Task: estimate the r2SCAN+rVV10 result for Y2AuO2 in No. 139.
Answer: ΔHf -2.93 eV atom⁻¹

Task: estimate the DFT-HSE06 result for InAl5N4Sb2 in No. 146 (remark: doubtful: it includes the strain energy of another functional's geometry).
Answer: ΔHf -0.51 eV atom⁻¹

Task: estimate the BLYP result for HfNbSn in No. 139.
Answer: ΔHf -0.16 eV atom⁻¹

Task: estimate the MS1 result for NaK3Br4 in Cmmm.
Answer: ΔHf -1.86 eV atom⁻¹

Q: What does DFT-r2SCAN give for Hf2TiZr6Ag3 in Cmmm?
A: The ΔHf is -0.06 eV atom⁻¹.

Q: What does DFT (LDA) give for Rb3LuCl6 in R-3?
A: The ΔHf is -2.30 eV atom⁻¹.

Task: estimate the rev-vdW-DF2 result for BiInO3 in No. 148 (remark: doubtful: it includes the strain energy of another functional's geometry).
Answer: ΔHf -1.50 eV atom⁻¹

Q: What does SevenNet-l3i5+D3(BJ) (machine-learned potential) give for Sc3CuO6 in No. 2?
A: The ΔHf is -2.80 eV atom⁻¹.

Q: What does DFT (LDA) give for CsMnAs in No. 129 (remark: not the ground state; doubtful: it includes the strain energy of another functional's geometry)?
A: The ΔHf is -0.22 eV atom⁻¹.

Q: What does RPA@PBEsol give for HfRh2Ni in P4/mmm (remark: doubtful: it includes the strain energy of another functional's geometry)?
A: The ΔHf is -0.68 eV atom⁻¹.

Task: estimate the DFT-HSE06 result for Ag2SnGeBr6 in No. 146.
Answer: ΔHf -0.66 eV atom⁻¹

Q: What does DFT-r2SCAN give for NiCoSi2 in No. 4?
A: The ΔHf is -0.46 eV atom⁻¹.

Task: estimate the PBEsol+SOC result for HgSnAs2 in No. 122 (remark: doubtful: it includes the strain energy of another functional's geometry).
Answer: ΔHf -0.01 eV atom⁻¹

Task: estimate the r2SCAN+rVV10 result for Sc2PdAg in No. 225.
Answer: ΔHf -0.59 eV atom⁻¹

Task: estimate the SevenNet-0 (machine-learned potential) result for BaSnAs in No. 11.
Answer: ΔHf -0.73 eV atom⁻¹

Task: estimate the mBEEF result for Pd8TeS in No. 81.
Answer: ΔHf -0.24 eV atom⁻¹

Task: estimate the DFT-HSE06 result for Ti6Zn4AlCd in No. 12 (remark: doubtful).
Answer: ΔHf -0.24 eV atom⁻¹

Task: estimate the TPSS result for NbRuFe4 in No. 216 (remark: doubtful: it includes the strain energy of another functional's geometry).
Answer: ΔHf -0.03 eV atom⁻¹

Q: What does PBEsol+D3 give for AlSiCN in No. 156 (remark: doubtful: it includes the strain energy of another functional's geometry)?
A: The ΔHf is -0.95 eV atom⁻¹.

Q: What does DFT-r2SCAN give for Ta3WN4 in No. 187?
A: The ΔHf is -1.05 eV atom⁻¹.

Task: estimate the DFT-r2SCAN result for In4Al3P2Sb5 in R3m.
Answer: ΔHf -0.25 eV atom⁻¹

Task: estimate the OFR2 result for TaV3Ga2C2 in No. 156.
Answer: ΔHf -0.57 eV atom⁻¹

Task: estimate the DFT-HSE06 result for TiWCu in No. 107.
Answer: ΔHf 0.34 eV atom⁻¹

Q: What does DFT (LDA) give for NaLaRuH6 in No. 216 (remark: doubtful: it includes the strain energy of another functional's geometry)?
A: The ΔHf is -0.64 eV atom⁻¹.